Calculated properties

compound, symmetry, method, result
ZrNiPt2, "P4/mmm, No. 123", r2SCAN meta-GGA, ρλ figure of merit along the worst transport axis 55.6 ×10⁻¹⁶ Ω m²
Sr2CoPdO6, "P-1, No. 2", r²SCAN+U, ρλ figure of merit along the worst transport axis 56.4 ×10⁻¹⁶ Ω m²
PtCuZn6, "R-3m, No. 166", r2SCAN meta-GGA, ρλ figure of merit along the worst transport axis 10.1 ×10⁻¹⁶ Ω m²
Na4Mn3PaSe8, "R-3m, No. 166", r2SCAN meta-GGA, ρλ figure of merit along the worst transport axis 464 ×10⁻¹⁶ Ω m²; charge-current spin polarization P_j 100 %
BaAu2Zn6, P4/mmm, r2SCAN meta-GGA, ρλ figure of merit along the worst transport axis 23.3 ×10⁻¹⁶ Ω m²
ZrNbSe4, "C2/m, No. 12", r²SCAN+rVV10, ρλ figure of merit along the worst transport axis 157 ×10⁻¹⁶ Ω m²
ω-Nb, P6/mmm, r2SCAN meta-GGA, ρλ figure of merit along the worst transport axis 9.08 ×10⁻¹⁶ Ω m²
HfZrBiAs, "P-3m1, No. 164", r2SCAN meta-GGA, ρλ figure of merit along the worst transport axis 58.5 ×10⁻¹⁶ Ω m²
Cu4Au3Zn4, "Immm, No. 71", r2SCAN meta-GGA, ρλ figure of merit along the worst transport axis 13.6 ×10⁻¹⁶ Ω m²
YbNb(BO3)2, "R-3, No. 148", r2SCAN meta-GGA, ρλ figure of merit along the worst transport axis 84.6 ×10⁻¹⁶ Ω m²; charge-current spin polarization P_j 100 %
BaScZn10, Pmmm, r2SCAN meta-GGA, ρλ figure of merit along the worst transport axis 23.9 ×10⁻¹⁶ Ω m²
CaTlH, "P4/nmm, No. 129", r2SCAN meta-GGA, ρλ figure of merit along the worst transport axis 37.0 ×10⁻¹⁶ Ω m²